gaseous Cu(OH)(dmap), name: (1-dimethylamino-2-propoxo)(hydroxo)copper
functional: B2GP-PLYP-D3(BJ)//ωB97X-D3(BJ)
remark: not checked against measurements
vertical ionization potential: 8.72 eV

gaseous SnMeI2, name: diiodo(methyl)tin
functional: CCSD(T)//ωB97X-D3(BJ)
remark: not checked against measurements
vertical ionization potential: 7.88 eV
adiabatic IE: 7.23 eV
adiabatic electron affinity: 3.26 eV

gaseous Ti(NH3), name: amminetitanium
functional: PBE0-D3(BJ)//ωB97X-D3(BJ)
remark: not checked against measurements
vertical ionization potential: 5.09 eV
adiabatic IE: 5.09 eV

gaseous Al(OiPr), name: isopropoxoaluminium
functional: PBE0-D3(BJ)//ωB97X-D3(BJ)
remark: not checked against measurements
vertical ionization potential: 8.63 eV
adiabatic IE: 8.48 eV